First-principles data

With HSE06-D3(BJ)//r2SCAN+rVV10, we obtain for the reaction Zr* + 4 F* + 4 Sn(acac)2(g) → Zr vacancy + Zr(acac)4(g) + 4 SnF(acac)(g) at a top Zr atom (originally bonded to 6 F) on non-crystalline ZrF4 (cell area 1.39 nm²) (remark: r2SCAN+rVV10 missed its lab check on which materials etch; one site of one small amorphous model) an overall reaction energy per removed atom of 1.99 eV.
Calculations on the Ga–Zn complex (Ga_Al–Zn_Al) in wurtzite aluminum nitride (space group P63mc, No. 186) (charge -1, atom: N with 2 Al at 1.84 Å, 1 Ga at 1.91 Å and 1 Zn at 2.01 Å, 1.9 Å from the defect) with HSE06 ΔSCF on r2SCAN geometries (remark: such values missed their lab check) yield a N 1s core-electron binding energy shift (ΔCEBE) relative to the pristine lattice of -0.95 eV.
Calculations on the reaction SnI4* → Sn vacancy + SnI4(g) at a top Sn atom (originally bonded to 6 F) on SnF4(001) slab (cell area 1.65 nm²) with r2SCAN+rVV10 (remark: not checked against measurements; a state may be metastable) yield a desorption energy of the etching product of 1.82 eV.
With DD-PBE0 on HSE06 geometries, we obtain for the N–N complex (N_O–N_O) in sinoite (disilicon dinitride oxide) (charge -1, spin 1/2, about Cs symmetry, nucleus: N with 3 Si at 1.72 to 1.73 Å, 2.65 Å from the atom with the most spin, mean of 2 alike) (remark: this charge is never the stable one) a ¹⁴N Fermi contact hyperfine constant of 8.88 MHz, a ¹⁴N anisotropic hyperfine constant b (A∥ = a + 2b) of 2.68 MHz, a ¹⁴N nuclear quadrupole coupling constant of -1.99 MHz and a spin-up minus spin-down electron count in the atom's Voronoi cell of 0.045 electrons.